First-principles data

Compound & Symmetry & Functional & Result \\
\hline
BaSrRh2In4 & Amm2 & r²SCAN & average Bader volume of Ba 26.7 Å3; average Bader volume of Sr 20.2 Å3; average Bader volume of Rh 24.5 Å3; average Bader volume of In 26.2 Å3 \\
InVF3 & C2/m & r2SCAN+U+rVV10 & average Bader volume of In 29.8 Å3; average Bader volume of V 9.9 Å3; average Bader volume of F 14.4 Å3 \\